Calculated properties

According to DFT (r2SCAN), the (10-10) surface of Ca2Pd4As3 (space group P-62m) has a surface energy σ of 0.83 J m⁻².